Computed values

## gaseous YCl3(PMe3), name: trichloro(trimethylphosphine)yttrium
ωB97M-V//ωB97X-D3(BJ) results
yttrium 4d content of the orbital containing the added electron in the relaxed negative ion: 41 %
yttrium 5s content of the orbital containing the added electron in the relaxed negative ion: 26 %
share of the attached electron's orbital in the relaxed anion not accounted for by the isolated atoms' occupied shells: 21 %
root-mean-square radius of the excess electron's orbital at the optimized anion geometry: 2.3 angstrom

## additional calcium atom in the amorphous ZrO₂ matrix, ε_F = E_g/2, referenced to the VBM
DD-PBE0 on r2SCAN geometries results
remark: not checked against measurements; a learned potential made the glass
lowest-energy charge state: 2 e

## perovskite BaTiO₃ with 4 Ba replaced by Nd and 4 Ti by Al in a supercell of 8 formula units, 1 SQS cell, stress = 0
DFT-PBEsol results
remark: not checked against measurements
total energy relative to the perovskite end members (0.5 BaTiO₃ + 0.5 NdAlO₃): 226.1 meV per formula unit

## amorphous In-Ga-Zn-O (In:Ga:Zn = 5:1:3), In atom (bonded to 5 O and 1 H; to 6 O without the defect; 2.09 Å from the defect) at an O vacancy holding one H (charge -1; as H on metal; the missing O was bonded to 3 In and 1 Zn; nearest metals In at 2.0 Å, In at 2.0 Å, Zn at 2.3 Å, In at 2.5 Å and In at 3.7 Å)
DFT (r2SCAN) results
remark: such values missed their lab check, which had only other elements; a learned potential made the glass; it may ionize in a larger cell; metals trap two of the electrons, and in HSE06 such forms are almost never as stable as charge +1
¹¹⁵In quadrupole coupling C_Q (eQV_zz/h): -135 MHz
η (EFG): 0.74

## reaction Ru(CH2CHCHCH2)(PhEt)* + O* → Ru(PhEt)* + CH2CHCHCH2O* on Ru(0001) precovered with 5.0 O per nm², 1.59 nm² cell, PhEt: ethylbenzene
harmonic transition-state theory on RPBE//rev-vdW-DF2 results
remark: a pose with a barely broken bond is lower; an adsorbed state may be short-lived; the barrier may be far too high, as the path may not begin at the reactant's lowest pose; only an estimate, as no saddle converged; may be too fast, as any rise to the separated fragments isn't counted
log10 of the forward rate constant in s⁻¹ at 200 °C, per site at unit coverages: -3.8
log10 of the forward rate constant in s⁻¹ at 300 °C, per site at unit coverages: -0.7
log10 of the forward rate constant in s⁻¹ at 400 °C, per site at unit coverages: 1.5

## amorphous In-Ga-Zn-O (In:Ga:Zn = 2:1:3), metal with a share of the trapped electrons at interstitial H (charge -1; with two electrons trapped on metals)
LAK on r2SCAN geometries results
remark: such values missed their lab check; a learned potential made the glass; most sites may ionize in a larger cell; some sites include a lasting rearrangement of the glass; most sites are probably less stable than at charge +1
⁶⁷Zn QCC magnitude (C_Q), avg. of 12 sites where the metal is Zn: 21.2 MHz
minimum magnitude of the ⁶⁷Zn quadrupolar coupling constant C_Q over 12 sites where that atom is Zn: 9.1 MHz
upper end of the range of ⁶⁷Zn C_Q magnitudes across 12 sites occupied by zinc: 32.7 MHz
variability (1 SD) in the magnitude of the ⁶⁷Zn QCC (C_Q) across 12 Zn-occupied sites: 8.7 MHz

## initially bare cubic TaN(100), then modified (N replaced by O: 10.4 per nm²), recoil ejection of O from the surface, O recoil perpendicular to and away from the surface, outermost site, 2 O–Ta surface bonds, cell area 0.77 nm², 0 K
r2SCAN molecular dynamics results
remark: not checked against measurements
estimated outward kinetic energy of the ejected O atom after a recoil of 12.5 eV: 3.56 eV

## bare Rh(111) slab, surface Rh atom (bonded to 9 Rh, and to C of the adsorbate; 0.2 Å above the adsorbate-free surface's top heavy atom) beside reacted Cr(CO)6 (split into C4CrO4 (on Rh) and 2 × CO (on Rh)), adsorbed at a surface density of 1.01 × 10¹⁴ per cm²
RPBE ΔSCF on r2SCAN+rVV10 geometries results
remark: its lab check passed, but had no case like this; other products may be lower
Rh 3d5/2 binding energy (referenced to the Fermi level, calibrated to one measured line): 307.63 eV
ΔE_B(Rh 3d5/2) relative to the substrate line: 0.41 eV

## amorphous Ga₂O₃, Ga atom (bonded to 4 O; 3.39 Å from the defect) (the higher in coupling of 2 such) at interstitial H (charge -1; as a hydroxyl; nearest metals Ga at 2.4 Å, Ga at 2.6 Å, Ga at 3.0 Å, Ga at 3.4 Å and Ga at 3.4 Å)
DFT (r2SCAN) results
remark: such values missed their lab check; a learned potential made the glass; metals trap two of the electrons; includes a lasting rearrangement of the glass
⁷¹Ga QCC (C_Q): -15.0 MHz
η (EFG): 0.16

## ring species C(CH₃)(SiCl₂)CHCHCHCH adsorbed on HfSi(210) with Si as the outermost layer (b axis shortest, a axis longest)
rev-vdW-DF2 results
closest Si(ads)–Hf(surf) contact: 2.69 angstrom
d_min(Si_ads-Si_surf): 2.80 angstrom
closest Cl(ads)–Hf(surf) contact: 2.60 angstrom
closest C(ads)–Hf(surf) contact: 2.45 angstrom
closest C(ads)–Si(surf) contact: 1.96 angstrom
longest intra-adsorbate C-C bond length: 1.55 angstrom

## elementary step Ir(hfac)(CO)₂* → Ir(CF₃C(O)CC(CF₃)O)(CO)₂* + H* on O-precovered Ir(111) (5.0 O/nm²), 1.61 nm² cell, hfac: hexafluoroacetylacetonate
r2SCAN+rVV10//rev-vdW-DF2 results
remark: the same calculation in rev-vdW-DF2 missed its lab check on clean surfaces' barriers; the barrier may be far too high, as the path may not begin at the reactant's lowest pose
forward activation barrier from the adsorbed reactant: 1.09 eV
energy of the activated complex relative to the reactant in the gas phase: -1.98 eV
transition-state energy relative to that on the clean surface, both referenced to the gas phase: 0.59 eV

## a-Al₂O₃ with OH coverage of 7.2 nm⁻², Si atom (in a molecule with no bond to the surface; bonded to 3 H and N) of intact adsorbed SiH3(NiPr2), adsorbed at a surface density of 0.90 × 10¹⁴ per cm²
r2SCAN ΔSCF on r2SCAN+rVV10 geometries results
remark: not checked against measurements; one small patch, and a learned potential made the glass; the surface is metastable, as it has a lower form
Si 2p3/2 XPS chemical shift vs. the Si atom bonded to 3 H and N in the free SiH₃(NiPr₂) molecule: -0.25 eV
initial-state effect on the Si 2p3/2 BE shift relative to the Si atom bonded to 3 H and N in SiH₃(NiPr₂) vapor: 0.61 eV
ΔE_FS for Si 2p3/2 relative to Si bonded to 3 H and N in gaseous SiH₃(NiPr₂): -0.86 eV

## rhombohedral AlLaO₃ (R3̄c, no. 167), substitutional Li on the Al site (LiAl)
DD-RSH-CAM results
remark: a further charge may be stable
highest stable charge state: 2 e
lowest stable charge state: -2 e

## HfO₄Zr (Pc, no. 7), W–La complex (WHf–LaHf), polar orthorhombic phase, Hf and Zr in alternate (001) planes, charge -2, spin 3/2, about C1 symmetry, nucleus: O with 1 W at 2.08 Å, 2 Zr at 2.10 to 2.14 Å and 1 La at 2.29 Å, 2.08 Å from the atom with the most spin
r2SCAN on HSE06 geometries results
oxygen-17 quadrupole coupling constant (QCC): 2.38 MHz
N↑ − N↓ in the atom's Voronoi cell: 0.088 electrons

## perovskite CaTiO₃ with 4 Ca replaced by Na and 4 Ti by Nb in a supercell of 8 formula units, single SQS cell clamped at its stress-free shape and volume, P1 space group, pseudocubic setting with a ≤ b ≤ c, one domain, T = 0 K
DFT (LDA) results
remark: the same calculation in r2SCAN+rVV10 missed its lab check; the perovskite cell's tilts and polarity may come from its cation order; the cell is polar, so this may be a frozen ferroelectric's response; r2SCAN+rVV10 overestimates undoped CaTiO3's permittivity
directionally averaged static relative permittivity ε_r: 135
static dielectric constant along a: 159
b-axis static dielectric constant: 154
static dielectric tensor component ε_cc: 92.7

## SiO₂(101) (α-cristobalite, 4.9 single silanols/nm²), reaction O-BCl2* + N2H4 → O-BCl(NHNH2)* + HCl (co-reactant's ligand exchange; following O-H* + BCl3 → O-BCl2* + HCl; the grafted B is bonded to one O of the surface), calculated in a cell of 1.63 square nanometers
r2SCAN+rVV10 results
remark: this method missed its lab check on barriers; the saddle covers only part of the step
ΔE‡ relative to the adsorbed reactants: 0.89 eV
transition-state energy relative to the separated reactants: -0.88 eV
overall ΔE‡ including the desorption step (greatest rise from any state to any that follows it): 1.43 eV